Simulation summary

(101) surface of α-cristobalite SiO2 with 4.9 Q³ silanols/nm², band of the Si-O stretch of OH bonded to Si (mixed with the motion of the slab's own bonds; the higher in wavenumber of 2 such; 2 modes per cell) at the reacting site before the step O-HfCl3* + HCOOH → O-HfCl2(O2CH)* + HCl (earlier: HfCl4 binds at O-H and loses Cl as HCl), 1.6 nm² cell by DFT (PBEsol) -> mean length of the stretching bonds 1.623 Å
NH2/NH-terminated amorphous Si3N4 (4.3 NH2/nm², 4.3 NH/nm²), band of the Hf-Cl stretch of Cl bonded to Hf (mixed with the Hf-N stretch of NH2 bonded to Hf and Si; one mode per cell) at the reacting site after the step N-H* + HfCl4 → N-HfCl3* + HCl, 1.2 nm² cell by DFT (PBEsol) (remark: one small patch, and a learned potential made the glass; the product may have lower forms) -> mean length of the stretching bonds 2.335 Å